Computed values

cubic Mg-Y-Co compound MgY4Co (F-43m, No. 216) | PBE | lattice constant a: 13.60 Å
rhombohedral Pt-Ni-Al compound Pt3NiAl4 (R3, No. 146) | PBE | lattice constant a: 6.879 Å | lattice constant c: 8.407 Å | density: 10.87 g/cm³ | mean distance to the nearest neighbour: 2.534 Å
tetragonal zinc tantalum oxide (ZnTa2O6) (P42/mnm, No. 136), uniaxial strain ε = -0.8% along [110] | PBE | lattice constant a: 4.780 Å | lattice constant c: 9.290 Å | density: 8.188 g/cm³ | mean distance to the nearest neighbour: 2.008 Å | shortest distance from O to its first shell of neighbours: 1.987 Å | longest distance from O to its first shell of neighbours: 2.167 Å
orthorhombic ordered LiAgSnSb1.5As0.5 (Fmm2, No. 42), biaxial ε_∥ = -1.6%, (100) plane | PBE | lattice constant a: 9.400 Å | lattice constant b: 9.268 Å | lattice constant c: 12.28 Å | density: 5.631 g/cm³ | mean distance to the nearest neighbour: 2.708 Å | shortest distance from Li to its first shell of neighbours: 2.752 Å
cubic Ti-Co compound TiCo (Pm-3m, No. 221) | PBEsol | lattice constant a: 2.937 Å | density: 7.002 g/cm³ | mean distance to the nearest neighbour: 2.543 Å | shortest distance from Co to its first shell of neighbours: 2.543 Å | longest distance from Co to its first shell of neighbours: 2.543 Å; vs expt.: a = 2.995 Å (CsCl type)
orthorhombic Mn-Sn-Bi compound MnSnBi (Fmmm, No. 69), biaxial ε_∥ = -0.75%, (010) plane | PBE | lattice constant a: 5.577 Å | lattice constant b: 9.858 Å | lattice constant c: 9.803 Å | density: 9.432 g/cm³ | mean distance to the nearest neighbour: 2.896 Å | shortest distance from Mn to its first shell of neighbours: 2.788 Å
ReCrO3F2 (P21/m) | PBE+U | lattice constant a: 3.778 Å | lattice constant b: 9.981 Å | lattice constant c: 5.390 Å | β of the conventional cell: 106.6 °
rhombohedral ordered Ga0.5Al0.5Sb (R3m, No. 160), biaxial ε_∥ = +2.4%, (0001) plane | PBEsol | lattice constant a: 4.448 Å | lattice constant c: 21.00 Å | density: 4.710 g/cm³ | mean distance to the nearest neighbour: 2.666 Å | shortest distance from Al to its first shell of neighbours: 2.674 Å | longest distance from Al to its first shell of neighbours: 2.701 Å
Sr2NbTiO6 (P4/mmm), at 2 GPa | PBEsol | lattice constant a: 3.950 Å | lattice constant c: 7.887 Å | density: 5.561 g/cm³ | mean distance to the nearest neighbour: 2.116 Å
orthorhombic sodium magnesium selenide (Na2MgSe2) (Ibam, No. 72), uniaxial strain ε = -1.2% along [001] | PBEsol | lattice constant a: 7.023 Å | lattice constant b: 11.38 Å | lattice constant c: 6.225 Å | density: 3.048 g/cm³ | mean distance to the nearest neighbour: 2.685 Å | shortest distance from Se to its first shell of neighbours: 2.564 Å
hexagonal In2PI (P-6m2, No. 187) | rev-vdW-DF2 | lattice constant a: 4.211 Å | lattice constant c: 19.69 Å | density: 4.256 g/cm³ | mean distance to the nearest neighbour: 2.820 Å | shortest distance from I to its first shell of neighbours: 3.139 Å | longest distance from I to its first shell of neighbours: 3.139 Å
hexagonal tungsten sulfide (WS2) (P63/mmc, No. 194), biaxial ε_∥ = -3%, (0001) plane | PBE+D3(BJ) | lattice constant a: 3.059 Å | lattice constant c: 12.26 Å | density: 8.292 g/cm³ | mean distance to the nearest neighbour: 2.390 Å | shortest distance from W to its first shell of neighbours: 2.390 Å | longest distance from W to its first shell of neighbours: 2.390 Å; vs expt.: unstrained WS2 (C7, P63/mmc): density 7.5 g/cm³; unstrained WS2 (tungstenite, P63/mmc): a = 3.154, c = 12.362 Å
ZrNbC2 (R-3m), -1.5% uniaxial strain along [0001] | PBE | lattice constant a: 3.247 Å | lattice constant c: 15.68 Å | density: 7.243 g/cm³ | mean distance to the nearest neighbour: 2.269 Å | shortest distance from C to its first shell of neighbours: 2.252 Å | longest distance from C to its first shell of neighbours: 2.320 Å
monoclinic ordered Sc0.5In0.5N (C2/m, No. 12) | r2SCAN | lattice constant a: 16.82 Å | lattice constant b: 3.248 Å | lattice constant c: 5.619 Å | density: 6.441 g/cm³ | mean distance to the nearest neighbour: 2.275 Å | β of the conventional cell: 108.9 °
tetragonal cobalt nickel silicide (CoNi2Si6) (I4/mmm, No. 139), P = 1.5 GPa | PBEsol | lattice constant a: 3.774 Å | lattice constant c: 15.94 Å | density: 5.042 g/cm³ | mean distance to the nearest neighbour: 2.296 Å | shortest distance from Co to its first shell of neighbours: 2.292 Å | longest distance from Co to its first shell of neighbours: 2.292 Å
orthorhombic rhodium iridium oxide (RhIr3O8) (Cmmm, No. 65) | PBEsol | lattice constant a: 6.327 Å | lattice constant b: 6.351 Å | lattice constant c: 6.286 Å | density: 10.62 g/cm³ | mean distance to the nearest neighbour: 1.954 Å | shortest distance from Rh to its first shell of neighbours: 1.964 Å